Relaxed structures from a DFT study of the Te vacancy at the Te core of the 30° Shockley partial in CdTe (F-43m)

They can include metastable forms and reference structures, such as a clean host or a free molecule. Learned potentials proposed many of the starting structures, and made any amorphous part.

The defect in the dipole's cell (Cd288Te287, charge +1), relaxed in r2SCAN:
575
Lattice="24.8616 -22.7179 1.0841 23.4425 22.7179 -1.3517 0 0 18.5481" pbc="T T T"
Te 14.404 10.814 -0.66
Cd 33.181 11.853 -0.681
Te 30.523 10.876 -0.566
Cd 17.088 11.76 -0.551
Te 17.117 14.617 -0.553
Te 19.819 7.058 -0.484
Te 27.895 7.079 -0.461
Cd 30.551 8.047 -0.54
Te 22.477 10.842 -0.491
Cd 25.153 11.793 -0.497
Te 25.162 14.634 -0.473
Cd 19.806 15.554 -0.48
Cd 27.834 15.595 -0.526
Cd 27.972 4.247 -0.363
Cd 22.499 8 -0.45
Te 19.867 18.404 -0.399
Te 27.877 18.434 -0.425
Cd 22.555 19.368 -0.383
Te 30.872 -0.517 -0.138
Cd 25.533 0.461 -0.148
Cd 33.485 0.506 -0.136
Cd 31.1 -3.356 0.101
Te 33.916 -8.057 0.245
Te 36.618 -4.215 0.2
Cd 36.597 -7.096 0.324
Cd 15.137 -3.275 0.273
Cd 12.443 -7.175 0.511
Te 12.468 -4.352 0.512
Cd 39.326 -3.382 0.6
Te 9.741 -8.039 0.719
Cd 7.101 -3.321 0.81
Te 47.57 -0.504 0.837
Te 39.595 -0.504 0.895
Cd 44.923 0.473 0.901
Te 7.309 -0.483 1.027
Cd 4.635 0.475 1.088
Te 4.902 3.306 1.347
Cd 39.957 4.375 1.312
Cd 7.619 4.223 1.395
Te 39.933 7.18 1.392
Te 7.675 7.065 1.483
Cd 37.233 0.754 1.559
Te 37.257 3.512 1.628
Cd 10.391 7.938 1.611
Cd 34.541 8.111 1.613
Te 34.536 10.926 1.624
Cd 13.066 11.786 1.647
Te 13.123 3.153 1.675
Te 15.764 7.033 1.748
Cd 15.811 4.189 1.811
Te 31.904 7.105 1.776
Cd 18.453 7.977 1.828
Te 18.44 10.827 1.775
Te 26.499 10.85 1.819
Cd 21.123 11.77 1.826
Cd 29.169 11.797 1.758
Te 21.142 14.617 1.84
Te 29.151 14.633 1.79
Cd 23.821 15.571 1.849
Te 21.278 3.297 1.938
Cd 31.943 4.282 1.863
Te 23.865 7.07 1.873
Cd 26.535 8.015 1.855
Te 23.869 18.414 1.932
Cd 26.54 19.393 1.895
Cd 14.098 0.513 1.973
Te 29.316 3.283 1.964
Cd 23.95 4.235 1.969
Te 18.879 -0.491 2.197
Te 26.871 -0.499 2.185
Te 34.87 -0.507 2.193
Cd 21.53 0.476 2.163
Cd 29.524 0.456 2.169
Cd 24.402 -18.444 2.438
Te 24.382 -4.261 2.36
Te 32.493 -4.276 2.434
Cd 19.068 -3.31 2.405
Cd 27.057 -3.334 2.361
Te 21.719 -19.418 2.504
Te 24.474 -15.609 2.519
Cd 27.158 -14.66 2.502
Te 27.179 -11.82 2.517
Cd 21.827 -10.861 2.55
Cd 29.868 -10.898 2.548
Te 29.853 -8.05 2.489
Te 21.785 -8.03 2.515
Cd 24.463 -7.097 2.467
Cd 32.54 -7.135 2.55
Te 16.426 -4.32 2.546
Cd 35.183 -3.376 2.482
Cd 19.178 -14.618 2.607
Te 35.255 -11.913 2.645
Te 19.147 -11.796 2.644
Cd 16.438 -7.149 2.629
Te 37.942 -8.064 2.655
Cd 13.783 -10.906 2.807
Te 13.77 -8.087 2.835
Cd 40.637 -7.157 2.846
Te 40.692 -4.292 2.917
Cd 11.121 -4.064 2.897
Cd 8.366 -7.138 3.047
Cd 43.402 -3.367 3.006
Te 8.366 -4.286 3.151
Te 43.592 -0.517 3.215
Cd 40.979 0.513 3.223
Te 3.226 -0.483 3.362
Cd 0.576 0.488 3.428
Cd 8.068 0.607 3.492
Te 41.188 3.318 3.615
Te 9.018 3.234 3.715
Cd 38.594 8.114 3.725
Te 35.908 7.212 3.925
Cd 33.178 11.844 3.949
Cd 11.816 4.074 4.014
Cd 35.863 4.413 3.96
Te 11.72 6.946 3.95
Te 14.403 10.821 3.979
Cd 14.393 7.958 4.058
Cd 30.548 8.043 4.098
Te 22.477 10.839 4.145
Te 30.52 10.872 4.073
Cd 17.089 11.764 4.087
Cd 25.152 11.784 4.141
Te 17.117 14.622 4.084
Cd 27.821 15.578 4.12
Te 17.217 3.275 4.166
Te 33.293 3.315 4.189
Cd 19.901 4.216 4.244
Te 19.825 7.059 4.156
Te 27.891 7.076 4.175
Cd 22.505 7.997 4.188
Te 25.151 14.624 4.164
Cd 19.807 15.557 4.16
Te 19.869 18.408 4.24
Te 27.849 18.413 4.197
Te 25.31 3.289 4.299
Cd 27.966 4.245 4.274
Cd 22.557 19.375 4.261
Te 14.795 -0.518 4.489
Te 22.86 -0.486 4.496
Te 30.876 -0.515 4.501
Cd 17.47 0.446 4.471
Cd 25.52 0.461 4.491
Cd 33.489 0.509 4.501
Cd 28.41 -18.445 4.739
Te 20.374 -4.26 4.742
Te 28.423 -4.273 4.691
Cd 31.104 -3.355 4.737
Cd 23.04 -3.316 4.678
Te 25.717 -19.405 4.752
Cd 20.429 -18.434 4.83
Te 28.494 -15.608 4.817
Cd 23.154 -14.651 4.842
Cd 25.838 -10.879 4.835
Te 25.81 -8.04 4.789
Cd 20.445 -7.091 4.837
Cd 28.492 -7.115 4.8
Te 36.617 -4.218 4.835
Cd 15.059 -3.342 4.801
Te 20.473 -15.604 4.918
Cd 31.194 -14.692 4.877
Te 23.157 -11.816 4.866
Te 31.221 -11.844 4.868
Cd 33.917 -10.927 4.947
Te 33.917 -8.063 4.875
Cd 17.808 -10.864 4.974
Te 17.773 -8.038 4.961
Cd 36.596 -7.099 4.956
Te 15.126 -11.786 5.134
Cd 12.454 -7.208 5.192
Cd 39.325 -3.385 5.237
Te 9.743 -8.051 5.342
Te 12.459 -4.382 5.275
Cd 7.064 -3.319 5.521
Te 39.593 -0.507 5.535
Te 47.587 -0.498 5.493
Cd 44.936 0.468 5.545
Cd 4.42 0.514 5.732
Te 7.037 -0.499 5.794
Cd 39.957 4.378 5.949
Te 4.89 3.322 5.968
Cd 7.633 4.198 6.031
Te 39.934 7.183 6.03
Te 7.674 7.051 6.105
Cd 37.234 0.758 6.197
Te 37.258 3.515 6.267
Cd 10.38 7.956 6.251
Cd 34.542 8.124 6.252
Te 34.536 10.94 6.263
Cd 13.066 11.797 6.284
Te 13.194 3.247 6.38
Te 15.785 7.064 6.391
Te 31.906 7.111 6.415
Te 18.451 10.847 6.413
Cd 29.169 11.804 6.397
Te 29.162 14.637 6.425
Te 10.849 -0.639 6.485
Cd 15.876 4.22 6.482
Cd 31.943 4.287 6.5
Te 23.868 7.069 6.512
Cd 18.472 8.001 6.466
Cd 26.538 8.015 6.493
Te 26.502 10.851 6.458
Cd 21.136 11.781 6.463
Te 21.15 14.626 6.478
Cd 23.829 15.577 6.49
Cd 26.559 19.388 6.536
Te 21.277 3.297 6.583
Te 29.316 3.286 6.6
Cd 23.951 4.233 6.608
Te 23.881 18.419 6.571
Te 18.816 -0.478 6.809
Te 26.869 -0.499 6.819
Te 34.872 -0.507 6.831
Cd 13.378 0.433 6.821
Cd 21.484 0.469 6.786
Cd 29.522 0.459 6.805
Te 24.387 -4.262 7.003
Cd 19.011 -3.305 7.043
Cd 27.061 -3.332 7.001
Te 21.718 -19.421 7.14
Cd 24.398 -18.444 7.075
Cd 27.16 -14.662 7.138
Te 29.856 -8.048 7.123
Cd 24.466 -7.097 7.107
Te 32.497 -4.274 7.069
Cd 35.187 -3.375 7.119
Te 24.475 -15.609 7.155
Cd 19.18 -14.618 7.247
Te 27.182 -11.822 7.152
Cd 21.832 -10.861 7.19
Cd 29.869 -10.894 7.176
Te 21.789 -8.03 7.155
Cd 32.544 -7.133 7.179
Te 16.346 -4.249 7.173
Te 35.253 -11.897 7.276
Te 19.152 -11.796 7.284
Te 37.943 -8.055 7.292
Cd 16.419 -7.078 7.269
Cd 13.776 -10.864 7.47
Te 13.759 -8.039 7.537
Cd 40.64 -7.152 7.484
Cd 11.004 -3.209 7.516
Te 40.694 -4.288 7.555
Cd 43.404 -3.364 7.646
Cd 8.388 -7.138 7.673
Te 8.395 -4.313 7.779
Te 43.595 -0.515 7.857
Cd 40.98 0.512 7.859
Cd 8.792 0.485 7.983
Te 3.221 -0.488 8.08
Cd 0.576 0.488 8.109
Te 41.19 3.318 8.25
Te 9.016 3.301 8.366
Cd 38.595 8.118 8.361
Cd 11.749 4.17 8.633
Cd 35.862 4.418 8.598
Te 11.731 7.031 8.594
Te 35.909 7.217 8.561
Te 14.413 10.852 8.617
Cd 33.186 11.861 8.593
Cd 14.415 7.993 8.699
Cd 30.551 8.053 8.736
Te 30.527 10.883 8.71
Cd 17.101 11.781 8.727
Te 17.124 14.636 8.723
Te 17.243 3.304 8.833
Te 33.293 3.318 8.825
Te 19.838 7.077 8.795
Te 27.895 7.08 8.814
Cd 22.518 8.012 8.828
Te 22.49 10.853 8.783
Cd 25.165 11.803 8.779
Te 25.176 14.643 8.801
Cd 19.815 15.564 8.799
Cd 27.849 15.608 8.754
Te 27.894 18.446 8.841
Te 25.312 3.29 8.937
Cd 19.925 4.237 8.898
Cd 27.968 4.248 8.911
Te 19.875 18.413 8.878
Cd 22.565 19.373 8.899
Te 14.806 -0.501 9.102
Te 22.842 -0.483 9.112
Te 30.879 -0.516 9.134
Cd 17.466 0.481 9.116
Cd 25.506 0.46 9.119
Cd 33.491 0.511 9.137
Te 28.428 -4.274 9.328
Cd 23.024 -3.313 9.307
Te 25.72 -19.402 9.386
Cd 28.414 -18.442 9.372
Te 25.817 -8.042 9.426
Cd 28.498 -7.117 9.436
Te 20.354 -4.252 9.361
Cd 31.108 -3.356 9.374
Cd 20.432 -18.436 9.468
Te 28.495 -15.604 9.455
Cd 23.16 -14.654 9.482
Cd 31.191 -14.68 9.491
Te 23.164 -11.82 9.503
Te 31.222 -11.832 9.497
Cd 25.845 -10.881 9.472
Te 33.918 -8.047 9.51
Cd 20.44 -7.084 9.471
Te 36.62 -4.211 9.473
Cd 14.983 -3.317 9.491
Te 20.479 -15.607 9.554
Cd 33.914 -10.908 9.577
Cd 17.808 -10.847 9.603
Te 17.766 -8.021 9.581
Cd 36.6 -7.092 9.596
Te 15.131 -11.782 9.771
Cd 12.368 -7.001 9.812
Te 12.301 -4.164 9.844
Cd 39.328 -3.381 9.876
Te 9.73 -8.032 9.989
Cd 7.124 -3.301 10.115
Te 7.344 -0.46 10.239
Te 39.596 -0.503 10.174
Te 47.573 -0.501 10.152
Cd 44.927 0.473 10.193
Cd 4.677 0.501 10.326
Te 4.905 3.329 10.597
Cd 7.61 4.269 10.647
Cd 39.96 4.373 10.585
Te 7.669 7.111 10.734
Te 39.939 7.178 10.66
Cd 37.235 0.758 10.835
Te 37.258 3.515 10.903
Cd 10.37 8.018 10.882
Cd 34.545 8.129 10.888
Te 34.539 10.945 10.901
Cd 13.076 11.81 10.929
Te 13.155 3.256 10.979
Te 15.787 7.074 11.031
Cd 29.177 11.822 11.033
Cd 15.829 4.228 11.118
Cd 31.944 4.291 11.136
Te 31.909 7.115 11.05
Cd 18.474 8.004 11.105
Cd 26.542 8.025 11.131
Te 18.456 10.853 11.05
Te 26.51 10.861 11.096
Cd 21.14 11.788 11.099
Te 21.161 14.634 11.115
Te 29.176 14.656 11.066
Cd 23.842 15.586 11.123
Te 21.29 3.299 11.229
Te 29.318 3.287 11.236
Cd 23.961 4.239 11.25
Te 23.873 7.076 11.152
Te 23.9 18.429 11.207
Cd 26.575 19.41 11.168
Te 18.824 -0.474 11.44
Te 26.871 -0.499 11.441
Cd 13.561 0.447 11.432
Cd 21.488 0.467 11.416
Cd 29.523 0.459 11.435
Te 34.872 -0.505 11.468
Te 24.383 -4.262 11.628
Cd 27.057 -3.333 11.633
Cd 24.406 -18.444 11.713
Cd 24.468 -7.097 11.739
Te 32.497 -4.274 11.708
Cd 18.993 -3.302 11.666
Te 21.722 -19.417 11.778
Te 24.481 -15.609 11.795
Cd 27.166 -14.66 11.779
Te 27.187 -11.821 11.792
Cd 21.835 -10.863 11.823
Cd 29.876 -10.896 11.815
Te 21.792 -8.033 11.781
Te 29.859 -8.048 11.762
Cd 32.546 -7.134 11.823
Te 16.333 -4.256 11.803
Cd 35.187 -3.373 11.756
Cd 19.184 -14.617 11.879
Te 19.155 -11.796 11.909
Te 35.252 -11.846 11.915
Te 37.948 -8.042 11.932
Cd 16.41 -7.081 11.897
Cd 13.764 -10.815 12.076
Te 13.728 -7.989 12.1
Cd 40.645 -7.145 12.124
Te 40.699 -4.282 12.194
Cd 8.396 -7.09 12.319
Cd 43.411 -3.363 12.285
Cd 11.084 -3.258 12.288
Te 8.427 -4.264 12.418
Te 43.594 -0.515 12.502
Cd 40.98 0.514 12.501
Te 3.323 -0.468 12.644
Cd 8.554 0.56 12.61
Te 11.165 -0.463 12.658
Cd 0.658 0.479 12.713
Te 41.194 3.319 12.888
Te 8.959 3.356 12.979
Cd 38.592 8.119 12.982
Cd 11.711 4.216 13.226
Cd 35.862 4.417 13.233
Te 11.712 7.066 13.212
Te 35.908 7.216 13.197
Cd 33.18 11.859 13.228
Cd 14.41 7.982 13.344
Te 14.415 10.844 13.258
Te 30.523 10.882 13.347
Te 19.835 7.081 13.435
Cd 30.551 8.053 13.371
Te 22.487 10.854 13.421
Cd 17.101 11.779 13.366
Cd 25.163 11.802 13.415
Te 17.128 14.634 13.36
Te 25.172 14.641 13.44
Cd 19.819 15.565 13.434
Cd 27.844 15.605 13.391
Te 17.244 3.301 13.451
Te 33.292 3.317 13.461
Cd 19.921 4.243 13.534
Cd 27.972 4.25 13.549
Te 27.896 7.082 13.45
Cd 22.515 8.014 13.466
Te 19.885 18.415 13.515
Te 27.886 18.441 13.477
Cd 22.575 19.38 13.532
Te 25.318 3.292 13.578
Te 22.869 -0.485 13.732
Cd 25.528 0.462 13.748
Te 14.922 -0.479 13.811
Te 30.873 -0.516 13.77
Cd 17.56 0.493 13.799
Cd 33.485 0.51 13.773
Cd 23.025 -3.315 13.936
Te 25.73 -19.406 14.022
Cd 28.422 -18.448 14.006
Te 20.359 -4.261 13.974
Te 28.424 -4.275 13.962
Cd 31.104 -3.356 14.011
Cd 20.437 -18.435 14.106
Te 28.503 -15.608 14.093
Cd 23.162 -14.653 14.12
Cd 31.196 -14.672 14.143
Te 23.164 -11.818 14.14
Te 31.222 -11.825 14.144
Cd 25.846 -10.881 14.111
Te 25.814 -8.041 14.063
Cd 20.439 -7.09 14.094
Cd 28.496 -7.119 14.075
Te 36.619 -4.21 14.112
Cd 15.021 -3.28 14.142
Te 20.48 -15.605 14.19
Cd 17.807 -10.861 14.23
Cd 33.917 -10.91 14.238
Te 17.769 -8.037 14.197
Te 33.917 -8.047 14.156
Cd 36.599 -7.09 14.236
Te 15.124 -11.781 14.368
Cd 12.409 -7.102 14.465
Cd 39.327 -3.382 14.512
Te 9.735 -8.037 14.624
Te 12.396 -4.285 14.559
Cd 7.111 -3.295 14.742
Te 39.588 -0.504 14.809
Te 47.618 -0.494 14.76
Cd 44.963 0.47 14.819
Te 7.255 -0.461 14.923
Cd 4.608 0.503 14.998
Cd 12.506 0.311 15.164
Te 4.889 3.329 15.245
Cd 39.957 4.377 15.218
Cd 7.597 4.264 15.299
Te 39.933 7.182 15.288
Te 7.67 7.105 15.387
Cd 37.227 0.758 15.47
Te 13.059 3.16 15.505
Te 37.257 3.514 15.538
Cd 34.54 8.12 15.526
Te 34.534 10.935 15.537
Cd 10.386 7.971 15.554
Cd 13.069 11.802 15.564
Cd 15.772 4.097 15.74
Te 15.752 6.978 15.661
Te 31.905 7.108 15.686
Cd 18.425 7.962 15.741
Te 18.439 10.818 15.687
Te 26.506 10.859 15.733
Cd 21.12 11.768 15.737
Cd 29.173 11.817 15.67
Te 29.173 14.65 15.702
Cd 31.944 4.285 15.773
Te 23.873 7.079 15.788
Cd 26.543 8.024 15.768
Te 21.149 14.617 15.752
Cd 23.828 15.575 15.76
Te 23.891 18.419 15.846
Cd 26.568 19.392 15.806
Te 21.292 3.301 15.864
Te 29.318 3.284 15.874
Cd 23.96 4.244 15.887
Te 18.934 -0.495 16.077
Te 26.867 -0.498 16.085
Te 34.866 -0.507 16.104
Cd 21.573 0.478 16.057
Cd 29.521 0.456 16.075
Te 24.38 -4.26 16.261
Te 32.493 -4.274 16.346
Cd 19.017 -3.324 16.293
Cd 27.056 -3.332 16.268
Te 21.73 -19.418 16.416
Cd 24.415 -18.449 16.351
Te 24.483 -15.613 16.433
Cd 27.17 -14.668 16.417
Te 27.185 -11.827 16.431
Te 21.783 -8.028 16.416
Te 29.855 -8.05 16.403
Cd 24.46 -7.096 16.374
Te 16.371 -4.288 16.44
Cd 35.184 -3.375 16.395
Cd 19.18 -14.62 16.514
Te 19.15 -11.798 16.543
Cd 21.83 -10.859 16.457
Cd 29.872 -10.898 16.462
Cd 16.439 -7.102 16.526
Cd 32.541 -7.133 16.464
Te 35.254 -11.882 16.565
Te 37.945 -8.05 16.569
Cd 13.781 -10.897 16.712
Te 13.779 -8.079 16.734
Cd 40.642 -7.15 16.759
Te 40.696 -4.286 16.829
Cd 11.036 -3.215 16.838
Cd 43.406 -3.363 16.915
Cd 8.399 -7.113 16.955
Te 8.414 -4.284 17.043
Te 43.594 -0.513 17.117
Cd 40.979 0.517 17.129
Cd 8.689 0.448 17.202
Te 3.295 -0.485 17.313
Cd 0.636 0.478 17.365
Te 11.257 -0.525 17.493
Te 41.19 3.322 17.523
Te 8.935 3.28 17.616
Cd 38.598 8.096 17.626
Cd 11.691 4.045 17.805
Te 35.908 7.208 17.832
Cd 35.861 4.41 17.87
Te 11.726 6.936 17.863
Cd 14.393 7.951 17.954
Te 17.214 3.232 18.084
Te 33.291 3.313 18.099
Te 14.946 -0.578 18.173
Te 25.317 3.29 18.213
Cd 19.877 4.215 18.155
Te 22.875 -0.484 18.405
Cd 17.545 0.383 18.384
Te 20.372 -4.26 18.622
Te 28.419 -4.274 18.6
Cd 23.037 -3.316 18.577
Te 25.729 -19.408 18.669
Cd 28.423 -18.454 18.658
Cd 20.433 -18.434 18.739
Te 28.499 -15.614 18.739
Cd 25.838 -10.879 18.744
Te 25.807 -8.04 18.698
Cd 20.446 -7.089 18.742
Cd 28.49 -7.117 18.712
Te 20.474 -15.603 18.827
Cd 23.156 -14.651 18.751
Cd 31.194 -14.687 18.794
Te 23.156 -11.816 18.775
Te 31.221 -11.838 18.787
Te 17.778 -8.046 18.844
Cd 17.812 -10.87 18.871
Cd 33.916 -10.92 18.873
Te 15.134 -11.806 19.022
